First-principles data

Crystal	Symmetry	System	Method	Remark	Result	expt.
CoNiSi4	R-3m	+3% biaxial strain in the (0001) plane	PBEsol	-	DOS within ~0.2 eV of EF 0.209 states/eV per atom; E_strained − E_unstrained 24.41 meV/atom	-
lithium sodium copper selenide (LiNa2CuSe2)	P-6m2	+1% biaxial strain in the (0001) plane, other dimensions held	PBEsol0	-	calculated bandgap energy 2.11 eV	-
hafnium zirconium nitride (HfZrN2)	P-6m2	-	LDA	doubtful	average band velocity magnitude at EF 4.925 10⁵ m/s	-
Pd-Ni-Ag-In compound PdNiAgIn2	P3m1	-1.5% biaxial strain in the (0001) plane	PBEsol	-	DOS within ~0.2 eV of EF 0.515 states/eV per atom; E_strained − E_unstrained 5.607 meV/atom; mean in-plane normal stress in the tension-positive convention -3.276 GPa	-
ZrSSe	-	sheet, on the lattice of SnSSe	r2SCAN	-	calculated bandgap energy 1.15 eV	-
Au-Pb compound Au2Pb	Fd-3m	+1.2% biaxial strain in the (110) plane	LDA	without LO-TO splitting	highest-frequency Γ mode without LO–TO splitting 206 cm^-1	-
mercuric sulfate (HgSO4)	F-43m	at 2 GPa	PBE	-	unit cell dimension a 8.405 angstrom; density 3.318 g/cm3; ⟨dNN⟩ 1.588 angstrom; shortest bond length from Hg to its first coordination sphere 2.167 angstrom; maximum distance from Hg to its first-shell neighbors 2.167 angstrom; relative volume change -3.491 %	HgSO4 (orthorhombic, Pmn21) at ambient pressure: density 6.47 g/cm³ (298 K)
tantalum niobium chromium nitride (Ta2NbCrN4)	P3m1	-2.25% biaxial strain in the (11-20) plane	PBE	-	magnetization M 0.15 Bohr magnetons per atom	-